DFT results

Crystal; Symmetry; Method; Result
monoclinic Bi2RhS4Cl; C2/m, No. 12; r2SCAN+rVV10; "avg. Bader charge (Bi) 1.40 e; avg. Bader charge (Rh) 0.62 e; avg. Bader charge (S) -0.68 e; avg. Bader charge (Cl) -0.69 e"
tetragonal Ti8Ni3Ag; P4/mmm, No. 123; r²SCAN; "avg. Bader charge (Ti) 0.71 e; avg. Bader charge (Ni) -1.42 e; avg. Bader charge (Ag) -1.01 e"
monoclinic InTi5Te8; C2/m, No. 12; r2SCAN+rVV10; "avg. Bader charge (In) 0.61 e; avg. Bader charge (Ti) 1.40 e; avg. Bader charge (Te) -0.95 e"
Ta6Ni16Si7; Fm-3m; r²SCAN; "avg. Bader charge (Ta) 1.31 e; avg. Bader charge (Ni) -0.61 e; avg. Bader charge (Si) 0.27 e"
monoclinic Rb2KInCl4; P2/m, No. 10; r2SCAN+rVV10; "avg. Bader charge (Rb) 0.85 e; avg. Bader charge (K) 0.86 e; avg. Bader charge (In) 0.77 e; avg. Bader charge (Cl) -0.83 e"
UAl3C3; P63/mmc; r²SCAN; "avg. Bader charge (U) 1.53 e; avg. Bader charge (Al) 2.34 e; avg. Bader charge (C) -2.85 e"
tetragonal Zr2TiAu; P42/mmc, No. 131; r²SCAN; "avg. Bader charge (Zr) 0.80 e; avg. Bader charge (Ti) 0.79 e; avg. Bader charge (Au) -2.39 e"
orthorhombic C2H10CrN2O4; P212121, No. 19; r2SCAN+U+rVV10; "avg. Bader charge (N) -1.18 e; avg. Bader charge (H) 0.34 e; avg. Bader charge (Cr) 2.18 e; avg. Bader charge (C) 0.31 e; avg. Bader charge (O) -0.95 e"
cubic Rb2LiLuF6; Fm-3m, No. 225; r²SCAN; "avg. Bader charge (Rb) 0.90 e; avg. Bader charge (Li) 0.93 e; avg. Bader charge (Lu) 2.31 e; avg. Bader charge (F) -0.84 e"
AcTl2O; P4/nmm; r2SCAN+rVV10; "avg. Bader charge (Ac) 2.06 e; avg. Bader charge (Tl) -0.30 e; avg. Bader charge (O) -1.46 e"
Nb3Fe8Rh; P3m1; r²SCAN; "avg. Bader charge (Nb) 1.00 e; avg. Bader charge (Fe) -0.28 e; avg. Bader charge (Rh) -0.79 e"
monoclinic PtAu2Zn3; C2/c, No. 15; r²SCAN; "avg. Bader charge (Pt) -0.76 e; avg. Bader charge (Au) -0.50 e; avg. Bader charge (Zn) 0.59 e"
Hf4AuC2As; P-6m2; r²SCAN; "avg. Bader charge (Hf) 1.83 e; avg. Bader charge (Au) -1.45 e; avg. Bader charge (C) -2.23 e; avg. Bader charge (As) -1.43 e"
hexagonal Zr5FePb3; P63/mcm, No. 193; r²SCAN; "avg. Bader charge (Zr) 1.13 e; avg. Bader charge (Fe) -1.18 e; avg. Bader charge (Pb) -1.50 e"
Cs4UO5; I4/m; r²SCAN; "avg. Bader charge (Cs) 0.82 e; avg. Bader charge (U) 2.90 e; avg. Bader charge (O) -1.23 e"
Li2AuCd2; C2/m; r²SCAN; "avg. Bader charge (Li) 0.86 e; avg. Bader charge (Au) -1.28 e; avg. Bader charge (Cd) -0.22 e"
orthorhombic La3PdO; Pnma, No. 62; r²SCAN; "avg. Bader charge (La) 1.15 e; avg. Bader charge (Pd) -2.00 e; avg. Bader charge (O) -1.45 e"
orthorhombic BaAg3In3; Pmmn, No. 59; r²SCAN; "avg. Bader charge (Ba) 1.26 e; avg. Bader charge (Ag) -0.51 e; avg. Bader charge (In) 0.09 e"
Sc2MgRh4In; R-3m; r²SCAN; "avg. Bader charge (Sc) 1.59 e; avg. Bader charge (Mg) 1.58 e; avg. Bader charge (Rh) -1.30 e; avg. Bader charge (In) 0.44 e"
orthorhombic Cs6TeBr4; Cmcm, No. 63; r2SCAN+rVV10; "avg. Bader charge (Cs) 0.80 e; avg. Bader charge (Te) -1.46 e; avg. Bader charge (Br) -0.84 e"
triclinic CaP15; P-1, No. 2; r2SCAN+rVV10; "avg. Bader charge (Ca) 1.49 e; avg. Bader charge (P) -0.10 e"
orthorhombic YScSn2; Pmc21, No. 26; r²SCAN; "avg. Bader charge (Y) 1.52 e; avg. Bader charge (Sc) 1.43 e; avg. Bader charge (Sn) -1.47 e"
hexagonal FeAlAm3S7; P63, No. 173; r²SCAN; "avg. Bader charge (Fe) 1.21 e; avg. Bader charge (Al) 2.35 e; avg. Bader charge (Am) 1.76 e; avg. Bader charge (S) -1.26 e"
orthorhombic Ti12ZnSn3; Pmmm, No. 47; r²SCAN; "avg. Bader charge (Ti) 0.59 e; avg. Bader charge (Zn) -1.63 e; avg. Bader charge (Sn) -1.81 e"